Calculated properties

Crystal & System & Theory & Remark & Result \\
\hline
α-cristobalite SiO2(101) at a single-silanol coverage of 4.9 groups/nm² & etch step (*NH)(*O)2SiF + HF(g) + NH3(g) → (*NH)(*O)SiF2 + *OH + NH3(g) (HF breaking the Si-O back bond, with NH3 as the proton's relay; NH in place of one of the site's O neighbours), lateral cell size: 1.63 nm² & HSE06-D3(BJ)//r2SCAN+rVV10 & not checked against measurements; a better way to the gas may need less & E_des of the gaseous product 0.55 eV \\
Si(001)-(2×1) with no spectator adsorbates around the reaction site & reaction H* + H* → H2(g) (recombinative desorption) at facing atoms of two dimer rows (Si-H and Ge-H), 2.36 nm² simulation cell & rev-vdW-DF2//r2SCAN+rVV10 & not checked against measurements; a bare dimer is flat rather than buckled in some state; a state with two lone dangling bonds may have a lower, spin-polarized form; includes a rearrangement after desorption; its electronic state is in doubt & energy required to desorb the gaseous product -0.68 eV \\
hydroxylated tetragonal SrTiO3(001), SrO-ended, with 3.3 OH that bridge two Sr and 3.3 lattice OH per nm² & etch step *Sr + *OH + HCl(g) → *Sr-Cl + H2O(g) (HCl turning OH into H2O, with its Cl going to Sr), in-plane supercell area: 1.21 nm2 & ωB97M-V//r2SCAN+rVV10 & not checked against measurements; a better way to the gas may need less; the surface is metastable, as it has a lower form & E_des(product) 1.17 eV \\
ZrO2(-111) (monoclinic, fluorinated surface, 18.0 F/nm²) & ligand transfer F* + Hhfac → hfac* + HF, which hands hfac to a top Zr atom (originally bonded to 5 F and 3 O), in-plane supercell area: 1.33 nm2 & rev-vdW-DF2//r2SCAN+rVV10 & not checked against measurements; includes a rearrangement after desorption; the starting site has a lower form; the surface is metastable, as it has a lower form & E_des(product) -0.52 eV \\
H-terminated Si(111) with one H per top-layer Si atom & etch step (*Si)GeBr3 + Br(g) → *Si• + GeBr4(g) (Br• breaking the last Ge-Si back bond, from the Ge side), in-plane supercell area: 1.15 nm2 & RPBE//r2SCAN+rVV10 & not checked against measurements & E_des(product) -0.26 eV \\
amorphous Al2O3 with a surface F coverage of 7.2 nm⁻² & etch step *AlF2 + *O + HF(g) + H2O(g) → *AlF2-F + *O-H + H2O(g) (HF splitting its H-F bond over AlF2 and O, with H2O as the proton's relay), Al centre initially coordinated by F at 1.65 and 1.72 Å and by O at 1.79 and 1.82 Å, 1.11 nm² supercell & HSE06-D3(BJ)//r2SCAN+rVV10 & not checked against measurements; a better way to the gas may need less; one patch of a glass that a learned potential made; one site of one small amorphous model; other bonds change too; the surface is metastable, as it has a lower form & E_des of the gaseous product 0.93 eV \\
bare β-Si3N4(0001) & etch step *NH2 + *NH → *N + NH3(g) (NH3 forming from NH2 and a neighbouring NH; once the site has reacted with 3 HCl), 1.50 nm² cell & ωB97M-V//r2SCAN+rVV10 & not checked against measurements; the surface is metastable, as it has a lower form & E_des(product) 2.13 eV \\
otherwise clean Si(001)-2×1 in which one Sb atom sits in the nearest like top site that has no bond to the site & reaction H* + H* → H2(g) (recombinative desorption) at neighbouring atoms of two dimers in one row (Si-H and Si-H), 2.36 nm² simulation cell & HSE06-D3(BJ)//r2SCAN+rVV10 & not checked against measurements; a bare dimer is flat rather than buckled in some state; includes a rearrangement after desorption & energy required to desorb the gaseous product -0.17 eV \\
Mo(110), with half a layer of O in threefold hollows (2×1) & etch step *Mo + *OH + HF(g) → *Mo-F + H2O(g) (HF turning OH into H2O; once the site has reacted with 1 HF), in-plane supercell area: 1.12 nm2 & rev-vdW-DF2//r2SCAN+rVV10 & not checked against measurements; a better way to the gas may need less & E_des(product) 0.68 eV \\
otherwise clean Si(001)-2×1, with one Ga atom in the nearest like top site that isn't bonded to the site & reaction H* + H* → H2(g) (recombinative desorption) at neighbouring atoms of two dimers in one row (Si-H and Si-H), 2.36 nm² cell & RPBE//r2SCAN+rVV10 & not checked against measurements; a bare dimer is flat rather than buckled in some state; includes a rearrangement after desorption & energy required to desorb the gaseous product -0.55 eV \\
Ge(110), with one H on each top Ge atom & etch step (*Ge)(*GeH)2GeH + HBr(g) → (*Ge)(*GeH)2GeBr + H2(g) (HBr replacing H), 1.36 nm² cell & HSE06-D3(BJ)//r2SCAN+rVV10 with a ωB97M-V cluster correction & not checked against measurements; includes a rearrangement after desorption & E_des of the gaseous product -0.58 eV \\
Ru(0001) with 4.0 Cl per nm² on its terrace & etch step *RuO3 + *Cl → RuO3Cl(g) (the Ru is an adatom, and takes Cl from the terrace), 1.01 nm² cell & RPBE//r2SCAN+rVV10 & not checked against measurements; a structure isn't fully relaxed; the open-shell product is less sure & E_des of the product from its lowest-energy adsorbed state found 3.15 eV \\
Al(111) with 8.2 F per nm² on its terrace & etch step *AlF + *F → AlF2(g) (the Al is an adatom, and takes F from the terrace), 1.10 nm² cell & RPBE//r2SCAN+rVV10 & not checked against measurements; other bonds change too; the open-shell product is less sure & E_des(product) 2.16 eV; E_des of the product from its lowest-energy adsorbed state found 1.14 eV \\
Nb(110) with 0.8 Br per nm² on its terrace & etch step *NbBr + *Br → NbBr2(g) (the Nb is an adatom, and takes Br from the terrace), 1.23 nm² cell & RPBE//r2SCAN+rVV10 & not checked against measurements; the open-shell product is less sure & E_des(product) 4.19 eV \\
clean TiN(100) slab & etch step *Ti + *NH2 + HCl(g) → *Ti-Cl + NH3(g) (HCl turning NH2 into NH3; once the site has reacted with 2 HCl), in-plane supercell area: 1.16 nm2 & rev-vdW-DF2//r2SCAN+rVV10 & not checked against measurements; a better way to the gas may need less & E_des(product) 1.31 eV \\
Ta(110) with a terrace F coverage of 3.3 nm⁻² & etch step *TaOF2 + *F → TaOF3(g) (the Ta is an adatom, and takes F from the terrace), in-plane supercell area: 1.23 nm2 & RPBE//r2SCAN+rVV10 & not checked against measurements & E_des(product) 1.45 eV; E_des of the product from its lowest-energy adsorbed state found 1.82 eV \\
hydroxylated monoclinic HfO2(-111), with 2.3 terminal OH and 2.3 bridging OH per nm² & reaction O-H* + HfCp(NMe2)3 → O-Hf(C5H5)(NMe2)2* + HNMe2 (first ligand exchange), 1.31 nm² cell & RPBE//r2SCAN+rVV10 & not checked against measurements; includes a rearrangement after desorption; other bonds change too & energy required to desorb the gaseous product -1.07 eV \\
(0001) surface of GaN with hydrogen coverage outside the reaction site and a single indium atom in the nearest like top-layer position not bonded to that site & reaction NH3(g) + CH3* → NH2* + CH4(g) (exchange with a surface group; the molecule's H atom bonds to the surface group's C atom, and the rest of the molecule stays on the surface) at a surface Ga atom, H-covered to 0.75 monolayer, next to an H-covered Ga, 1.05 nm² periodic surface cell & rev-vdW-DF2//r2SCAN+rVV10 & not checked against measurements; includes a rearrangement after desorption & energy required to desorb the gaseous product -0.21 eV \\
NiAl(110) with 9.7 F per nm² on its terrace & etch step *NiF + *F → NiF2(g) (the Ni is an adatom, and takes F from the terrace), 0.92 nm² cell & RPBE//r2SCAN+rVV10 & not checked against measurements; its electronic state is in doubt; other bonds change too; the open-shell product is less sure & E_des(product) 2.76 eV \\
GaN(0001) with a mixed termination of 75% Ga–OH and 25% Ga–H2O & etch step *Ga + *OH + HCl(g) → *Ga-Cl + H2O(g) (HCl turning OH into H2O), in-plane supercell area: 1.05 nm2 & HSE06-D3(BJ)//r2SCAN+rVV10 & not checked against measurements; a better way to the gas may need less; other bonds change too; the polar slab has an unscreened field; the surface is metastable, as it has a lower form & E_des(product) 0.39 eV \\
Re(0001) with a terrace Cl coverage of 5.7 nm⁻² & etch step *ReCl4 + *Cl → ReCl5(g) (the Re is an adatom, and takes Cl from the terrace), in-plane supercell area: 1.05 nm2 & r2SCAN+rVV10 & not checked against measurements; a structure isn't fully relaxed; the open-shell product is less sure & E_des(product) 4.33 eV; E_des of the product from its lowest-energy adsorbed state found 4.63 eV \\
4H-SiC(0001) with a monolayer of OH (one on each top-layer Si) & etch step (*C)3Si(OH) + H2O(g) + H2O(g) → (*C)2Si(OH)2 + *CH + H2O(g) (H2O breaking the Si-C back bond, with a second H2O as the proton's relay), lateral cell size: 0.98 nm² & HSE06-D3(BJ)//r2SCAN+rVV10 & not checked against measurements; a better way to the gas may need less; on the hexagonally stacked one of this polytype's two terraces & E_des of the gaseous product 0.49 eV \\
AlN(10-10) passivated with NH2 on Al and H on N, one on each top-layer atom & reaction N-H* + ZrCp(NMe2)3 → N-Zr(C5H5)(NMe2)2* + HNMe2 (first ligand exchange), 0.93 nm² simulation cell & r2SCAN+rVV10 & not checked against measurements; includes a rearrangement after desorption & energy required to desorb the gaseous product -0.21 eV \\